compound, symmetry, case, functional, remark, activation energy of diffusion at a fixed vacancy concentration [eV]
TaSi2, P6222, "Rh migration by the vacancy mechanism, on Si's site, paired with a vacancy of Si", optB86b-vdW on r2SCAN geometries, the same calculation in r2SCAN missed its lab check, 0.61
rhodium monosilicide (RhSi), "Pnma, no. 62", "yttrium diffusing by the vacancy mechanism, on Rh's site, paired with a vacancy of Rh, axes b < a < c", DFT (r2SCAN), this method missed its lab check; may not be converged with the cell's size; an upper bound, 0.77
tantalum(IV) carbide (TaC), "Fm3̄m, no. 225", "osmium diffusing by the vacancy mechanism, on C's site, paired with a vacancy of C", RPBE on r2SCAN geometries, the same calculation in r2SCAN missed its lab check, 2.30
TiAlN2, I41/amd, "Cd migration by the vacancy mechanism, an ordered alloy, on N's site, paired with a vacancy of N", DFT (r2SCAN), this method missed its lab check, 2.28